DFT results

[DD-PBE0 on HSE06 geometries] wurtzite AlN in P63mc, Zr on Al's site next to a vacancy of Al, charge 0, spin 1, about Cs symmetry, nucleus: N with 2 Al at 1.81 Å and 1 Zr at 1.95 Å, 3.31 Å from the atom with the most spin: isotropic ¹⁴N hfcc = 2.44 MHz, dipolar hyperfine coupling T of ¹⁴N (A∥ = A_iso + 2T) = 0.96 MHz, ¹⁴N NQCC = -1.30 MHz, site spin magnetisation (Voronoi-cell integration) = 0.041 electrons
[r2SCAN on HSE06 geometries] h-boron nitride in P63/mmc, C–vacancy defect pair (CB–VB), at the measured lattice, charge 0, spin 1, about Cs symmetry, nucleus: N with 1 C at 1.30 Å and 1 B at 1.45 Å, 2.77 Å from the atom with the most spin (remark: not fully relaxed; in a test radical the isotropic part was over 25% off the all-electron value): isotropic ¹⁴N hfcc = 41.0 MHz, dipolar hyperfine coupling T of ¹⁴N (A∥ = A_iso + 2T) = 6.16 MHz